Computed values

According to RPBE, one In adatom on pristine θ-TaN(0001) with Ta termination (remark: the same calculation in r2SCAN+rVV10 missed its lab check on barriers) has an activation energy for adatom hopping along the easiest direction of 0.067 eV.
According to rev-vdW-DF2, a single Ru adatom on bare monoclinic HfO2(-111) (remark: the same calculation in r2SCAN+rVV10 missed its lab check on barriers; the search for paths was incomplete; the adatom is metastable, as it's lower once it enters or rearranges the surface; it may sink or react before it hops; a saddle lies slightly off the traced path) has an activation energy for adatom hopping along the easiest direction of 1.117 eV and a hopping diffusion barrier along the second easiest direction of 1.206 eV.
At the GGA-PBEsol level, a single Co atom adsorbed on monolayer 1T-ZrS2 (remark: the same calculation in r2SCAN+rVV10 missed its lab check on barriers) shows an activation energy for adatom hopping along the easiest direction of 1.264 eV.
According to r2SCAN+rVV10, a single adsorbed tantalum atom on (100)-oriented copper strained 3% in biaxial tension (remark: not checked against measurements; the adatom is metastable, as it's lower once it enters or rearranges the surface; functionals disagree on its spin) has an activation energy for adatom hopping along the easiest direction of 0.706 eV and an adatom–surface atom exchange barrier, E_ex of 0.232 eV.
At the RPBE level, a single lead atom on the (111) face of aluminum (remark: the same calculation in r2SCAN+rVV10 missed its lab check on barriers) shows an activation energy for adatom hopping along the easiest direction of 0.034 eV.
At the rev-vdW-DF2 level, a single Ir adatom on monolayer h-BN under 1.5% of biaxial tension (remark: the same calculation in r2SCAN+rVV10 missed its lab check on barriers; functionals disagree on its spin) shows an activation energy for adatom hopping along the easiest direction of 0.415 eV.
According to r2SCAN+rVV10, an individual Sn adatom on the Ru(0001) slab with all fcc sites occupied by H atoms (remark: this method missed its lab check on barriers) has an activation energy for adatom hopping along the easiest direction of 0.670 eV.
According to GGA-PBEsol, an adsorbed Ta monomer on the clean (0001) surface of beta-Si3N4 (remark: the same calculation in r2SCAN+rVV10 missed its lab check on barriers; the surface is metastable, as it has a lower form) has an activation energy for adatom hopping along the easiest direction of 3.627 eV.
At the r2SCAN+rVV10 level, a single adsorbed manganese atom on (110)-oriented tungsten strained 1.5% in biaxial tension (remark: not checked against measurements) shows an activation energy for adatom hopping along the easiest direction of 0.352 eV.
According to RPBE, a single rhenium atom on the (111) face of iridium (remark: the same calculation in r2SCAN+rVV10 missed its lab check on barriers) has an activation energy for adatom hopping along the easiest direction of 0.707 eV.
According to RPBE, a single Ta adatom on Co(0001) under 3% of biaxial tension (remark: not checked against measurements) has an activation energy for adatom hopping along the easiest direction of 0.304 eV.
According to RPBE, a single C adatom on Hf(0001) (remark: the same calculation in r2SCAN+rVV10 missed its lab check on barriers; the adatom is metastable, as it's lower once it enters or rearranges the surface; it may sink or react before it hops; the slab's magnetism may be an artefact) has an activation energy for adatom hopping along the easiest direction of 0.995 eV.
According to HSE06//r2SCAN+rVV10, a single Ge adatom on monolayer MoTe2 (remark: the same calculation in r2SCAN+rVV10 missed its lab check on barriers; functionals disagree on its spin) has an activation energy for adatom hopping along the easiest direction of 0.109 eV.
At the RPBE level, a single Ta adatom on Mo(110) under 1.5% of biaxial compression (remark: not checked against measurements) shows an activation energy for adatom hopping along the easiest direction of 0.496 eV.
At the HSE06//r2SCAN+rVV10 level, a single Ta adatom on bare Ge(100), with buckled dimers (p(2×2)) (remark: the same calculation in r2SCAN+rVV10 missed its lab check on barriers; it lies within the top layers, so is no ordinary adatom; the program warned about an electronic state; assumes that the spin changes freely along the path) shows an activation energy for adatom hopping along the easiest direction of 2.189 eV.
At the RPBE level, a single Au adatom on Ag(111) under 3% of biaxial tension (remark: not checked against measurements) shows an activation energy for adatom hopping along the easiest direction of 0.086 eV.